Computed values

| Compound | Space group | System | Method | Remark | Result |
|---|---|---|---|---|---|
| HZO (HfZrO4) | Pc | gold substituting for hafnium (AuHf), polar orthorhombic phase, Hf and Zr in alternate (001) planes, charge -2, spin 1/2, about C1 symmetry, nucleus: Au with 4 O at 2.09 to 2.24 Å, part of the defect and with the most spin | r2SCAN on HSE06 geometries | - | net spin on the atom (in its Voronoi cell) 0.528 electrons |
| the gas-phase protolysis HfCl4 + CH3C(O)OH → Hf(CH3C(O)O)Cl3 + HCl | - | - | transition-state theory with Eckart tunneling on r2SCAN-D4//ωB97X-D3(BJ) | the same calculation in ωB97M-V missed its lab check on rates; overstated, as the saddle lies below the reactants | log10 of the rate constant in cm³ molecule⁻¹ s⁻¹ (100 °C, high-pressure limit) -12.3; log10 of the rate constant in cm³ molecule⁻¹ s⁻¹ (200 °C, high-pressure limit) -12.7; log10 of the rate constant in cm³ molecule⁻¹ s⁻¹ (300 °C, high-pressure limit) -13.0; log10 of the rate constant in cm³ molecule⁻¹ s⁻¹ (400 °C, high-pressure limit) -13.1 |
| wurtzite ZnO | P63mc | Pd on Zn's site, charge 0, spin 1, about Cs symmetry, nucleus: Zn with 4 O at 1.96 to 1.98 Å, 3.16 Å from the atom with the most spin, mean of 2 alike | r2SCAN on HSE06 geometries | - | quadrupole coupling eQVzz/h of ⁶⁷Zn -4.10 MHz; net spin on the atom (in its Voronoi cell) 0.008 electrons |
| OH-functionalized amorphous SiO2 (4.1 groups/nm²) | - | reaction O-H* + O-In(OH)2* → (O)2In(OH)* + H2O (condensation; following O-H* + InMe3 → O-InMe2* + CH4 and then O-InMe2* + H2O → O-InMe(OH)* + CH4 and then O-InMe(OH)* + H2O → O-In(OH)2* + CH4; the grafted In is bonded to one O and one OH of the surface), periodic cell with a 1.45 nm² cross section | HSE06-D3(BJ)//r2SCAN+rVV10 | one patch of a glass that a learned potential made | calculated gap of the thin slab with its surface states (before the step) 6.13 eV; highest occupied level of the slab (before the step, relative to vacuum) -8.59 eV; lowest unoccupied level of the slab (before the step, relative to vacuum) -2.45 eV; calculated gap of the thin slab with its surface states (at the transition state) 6.20 eV; calculated gap of the thin slab with its surface states (after the step, with any gaseous product gone) 5.77 eV; highest occupied level of the slab (after the step, with any gaseous product gone, relative to vacuum) -8.78 eV |
| B3 aluminum phosphide | - | barium substituting for aluminum (BaAl), μi = μi(pure element) for every species | r2SCAN with HSE06 band edges | not converged with the cell's size; not checked against measurements | formation energy with Fermi level in mid gap 2.60 eV; most stable charge with Fermi level in mid gap 0.00 e |
| amorphous In-Ga-Zn oxide (In:Ga:Zn = 10:1:1) | - | O atom (bonded to 1 In, 1 Ga and 1 Zn; to 2 In, 1 Ga and 1 Zn without the defect; 2.88 Å from the defect) at an O vacancy holding two H (charge 0; as two H on metals; the missing O was bonded to 2 Ga and 1 Zn; nearest metals Ga at 1.6 Å, Ga at 2.1 Å, Zn at 2.1 Å, Ga at 3.2 Å and In at 3.5 Å) | r²SCAN | such values missed their lab check; a learned potential made the glass; includes a lasting rearrangement of the glass | quadrupole coupling C_Q of ¹⁷O 5.63 MHz; field-gradient asymmetry η 0.78 |
| H-covered Ge(111) with one adatom bound to each topmost Ge | - | etch step (*Ge)GeHCl2 → *GeH + GeCl2(g) (GeCl2 leaving), periodic slab with a lateral area of 1.25 nm² | HSE06-D3(BJ)//r2SCAN+rVV10 with a ωB97M-V cluster correction | r2SCAN+rVV10 missed its lab check on desorption | reaction energy (to the separated products) 1.11 eV |
| bare tetragonal SrTiO3(001), SrO-ended | - | ordered monolayer of the phosphonic acid C4H11O3P (R-PO(OH)2 → RPO3H* + H*, R = butyl, H* on a surface anion), areal density 4.95 nm⁻², 3-molecule supercell | BEEF-vdW on rev-vdW-DF2 geometries | this kind of calculation missed its lab check; such changes were mostly too negative | change in work function on coating (the step in the vacuum level, with no band bending) 2.13 eV |